DFT results

MnAuAl in P4/mmm by r²SCAN -> site moments (Al) -0.08 μB
MoCrGaC in P-6m2, #187 by r²SCAN -> site moments (Mo) -0.05 μB, site moments (Cr) 1.98 μB, site moments (C) -0.11 μB